Calculated properties

We ran PBEsol on substitutional Mo on the Ti site at a prismatic ⟨a⟩ edge dislocation in Ti (titanium) (space group No. 194) (b = 1/3⟨11-20⟩, line direction [0001], slip plane (1-100), one defect per 9.2 Å of dislocation line) and found that its Mo nearest-neighbour distance in bulk is 2.70 Å and its q_Löwdin(Mo), bulk is -0.21 e. We ran r2SCAN on molybdenum interstitial in amorphous Al$_3$O$_3$N (q = +2, average of the lowest-energy sites of the cells) (remark: this method missed its lab check; a learned potential made the glass) and found that its shortest Mo–X distance (X = any atom) is 2.14 Å. When molybdenum interstitial in amorphous Al$_2$SiO$_5$ (q = 0, average of the lowest-energy sites of the cells) is calculated with r2SCAN (remark: this method missed its lab check; a learned potential made the glass), the shortest Mo–X distance (X = any atom) is 2.00 Å. When molybdenum interstitial in amorphous TiSi$_2$O$_6$ (q = +2, average of the lowest-energy sites of the cells) is calculated with r2SCAN (remark: this method missed its lab check; a learned potential made the glass), the shortest Mo–X distance (X = any atom) is 2.00 Å.